Calculated properties

formula, space group, theory, remark, total magnetic moment per atom [μB per atom]
hexagonal RhMg2Si, #194, r²SCAN, -, 0.00
Ba2Nd2Cd2H, P-4m2, r2SCAN+rVV10, 4f moments left out, 0.00
triclinic Nb5TiSc6O24, #2, r²SCAN, the magnetic order is undecided, 0.03
rhombohedral Bi2Te2S, #166, HSE06+D3, -, 0.00
triclinic V6Fe5MgO24, #2, r2SCAN+U, the magnetic order is undecided, 0.11
orthorhombic AlNaGeO4, #33, r²SCAN, -, 0.00
CsYSc4Zr2N8, R-3m, GGA-PBEsol, -, 0.00
monoclinic SnZnP2, #5, r²SCAN, -, 0.00
monoclinic BePb2Si2O7, #15, r²SCAN, -, 0.00
tetragonal SnMgNaKSe4, #112, r2SCAN+rVV10, -, 0.00
triclinic InLiSiTeSe3, #1, r2SCAN+rVV10, -, 0.00
Ca3MgSe4, Pm-3m, r2SCAN+rVV10, -, 0.00
orthorhombic AlZnCu4, #59, r²SCAN, -, 0.00
orthorhombic SbBF8, #63, rev-vdW-DF2, -, 0.00
tetragonal AlGaMg4LiNaTe8, #111, r2SCAN+rVV10, -, 0.00
monoclinic Hg2Ag2SiS5, #5, r²SCAN, -, 0.00
Li7Ag32AuF40, P2, r²SCAN, -, 0.00
monoclinic BeHg2F4, #13, r²SCAN, -, 0.00
cubic Mo2Al3Y3O12, #230, r2SCAN+U, the magnetic order is undecided, 0.00
rhombohedral Hf15Zn16PbO48, #146, r²SCAN, -, 0.00
cubic BiNiZr, #216, r²SCAN, -, 0.00
monoclinic MoBi22YAs8Te24, #8, r2SCAN+rVV10, the magnetic order is undecided, 0.05
monoclinic BTe, #12, HSE, -, 0.00
orthorhombic GeIr2O6, #51, HSE, -, 0.00